Pb3TiO5 in P2_1, no. 4 / the Bethe-Salpeter equation (on r2SCAN's bands) / Bethe-Salpeter binding energy Eb of the first singlet exciton 0.413 eV / energy of the first non-dark singlet exciton relative to the lowest singlet 0.000 meV / exciton singlet–triplet splitting 168.8 meV